Computed values

Q: What does r2SCAN meta-GGA give for Y2O2Se (space group P-3m1)?
A: The V/N is 17 Å^3/atom.